Q: What does DFT-r2SCAN give for LaYNiCu (Amm2)?
A: The cell volume per atom is 22 Å^3/atom.

Q: What does DFT-PBEsol give for BeCd3HgS5 (P1)?
A: The cell volume per atom is 22 Å^3/atom.

Task: estimate the HSE06+D3 result for Hf3Zr2SSe9 (Cm).
Answer: cell volume per atom 25 Å^3/atom

Task: estimate the r2SCAN+SOC result for LaHf2Ir2 (I4/mmm).
Answer: cell volume per atom 22 Å^3/atom

Q: What does r2SCAN+D4 give for AlGa5Si6P6 (Cm)?
A: The cell volume per atom is 20 Å^3/atom.

Task: estimate the MACE-MPA-0 (machine-learned potential) result for NiTaO4 (I41md).
Answer: cell volume per atom 11 Å^3/atom

Task: estimate the PET-OMAD-S (machine-learned potential) result for BeZnSnGeP4 (I-4).
Answer: cell volume per atom 20 Å^3/atom

Q: What does DFT-r2SCAN give for Sr3In4O9 (R32)?
A: The cell volume per atom is 15 Å^3/atom.

Task: estimate the TM result for MgCd3SeSTe2 (Cm).
Answer: cell volume per atom 30 Å^3/atom

Task: estimate the DFT-PBEsol result for Mn3In2Al (P2/m).
Answer: cell volume per atom 15 Å^3/atom

Q: What does DFT-HSE06 give for Na4InRh3Se8 (R-3m)?
A: The cell volume per atom is 21 Å^3/atom.

Task: estimate the DFT-r2SCAN result for Sr5Ca (Pmmn).
Answer: cell volume per atom 54 Å^3/atom

Q: What does DFT-PBEsol give for Pd4CuSn (C2/m)?
A: The cell volume per atom is 15 Å^3/atom.

Task: estimate the r2SCAN+rVV10 result for MgY3Pd2CuAl2 (Amm2).
Answer: cell volume per atom 20 Å^3/atom

Task: estimate the rev-vdW-DF2 result for SnGe5 (P21/m).
Answer: cell volume per atom 26 Å^3/atom

Task: estimate the DFT-PBEsol result for In3SbTe2 (C2/c).
Answer: cell volume per atom 28 Å^3/atom

Q: What does PET-OMat-S (machine-learned potential) give for Sc2Mn2Fe3CoC2 (Fmmm)?
A: The cell volume per atom is 11 Å^3/atom.

Task: estimate the DFT-PBEsol result for AuInBi (R-3m).
Answer: cell volume per atom 26 Å^3/atom

Q: What does DFT-r2SCAN give for Ni5Pt3Sn8 (C2/m)?
A: The cell volume per atom is 18 Å^3/atom.

Task: estimate the rVV10 result for W4MoS6Te4 (Cm).
Answer: cell volume per atom 22 Å^3/atom

Q: What does MACE-MPA-0 (machine-learned potential) give for Zr4MnRh3 (P4/mmm)?
A: The cell volume per atom is 18 Å^3/atom.

Task: estimate the MACE-MPA-0 (machine-learned potential) result for LaO (I-43m).
Answer: cell volume per atom 26 Å^3/atom

Q: What does SevenNet-l3i5 (machine-learned potential) give for Mo2Co3Si4 (Imm2)?
A: The cell volume per atom is 14 Å^3/atom.

Q: What does PET-OMat-S (machine-learned potential) give for Ta11W (Cmmm)?
A: The cell volume per atom is 18 Å^3/atom.